Simulation summary

ordered Ba₀.₅Sr₀.₅SnF₆ (space group #166); WC; mean electron mass: 0.60 m_e
D022 TaPd₃, Sn_Pd (site 2 of 2), 1 in 27; DFT (PBEsol); density of states within about 0.4 eV of the Fermi level: 0.469 states/eV per atom
CdCo₂F₆ (space group #162), (101̄0) slab, 13.4 Å film; DFT (r2SCAN) (remark: doubtful: the cell isn't fully relaxed); ionization energy: 5.3 eV
ordered GeS₀.₅Te₀.₅ (space group #11), (100) slab, 11.5 Å film; DFT (r2SCAN); electron affinity: 3.5 eV
ordered Mg₀.₅Cd₀.₅S (space group #156), neutral Mg_Cd (site 1 of 2), 32-atom cell, from the pure elements; DFT (PBEsol); defect formation energy: -1.6 eV
Sr2MgIn2 (space group P4/mbm), (100) surface, 7.9 Å film; DFT (r2SCAN); work function: 2.6 eV
Ag₂Al (space group #11), (010) slab, 6.0 Å film; hybrid DFT (HSE06) (remark: doubtful: it includes the strain energy of another functional's geometry); surface energy: 1.0 J/m2
ordered In₀.₄Ga₀.₄Al₀.₂As (space group #119), neutral v_Ga, 30-atom cell, from the pure elements; DFT (PBEsol); defect formation energy: 3.4 eV
ordered Ge₀.₃₇₅Sn₀.₆₂₅ (space group #42); LAK; density of states within about 0.4 eV of the Fermi level: 0.051 states/eV per atom
Rh₈In (space group #139); DFT (r2SCAN); lattice constant a: 8.199 Å; lattice constant c: 3.864 Å; density: 11.99 g/cm³; mean distance to the nearest neighbour: 2.660 Å; shortest distance between two atoms: 2.621 Å
AgGe₂P₃ (space group #9); DFT (PBEsol); energy of formation: 0.0 eV/atom
Zr₂NiSi₃ (space group #69), neutral v_Zr (next to 2 Ni and 10 Si), 24-atom cell; hybrid DFT (HSE06); density of states within about 0.4 eV of the Fermi level: 0.282 states/eV per atom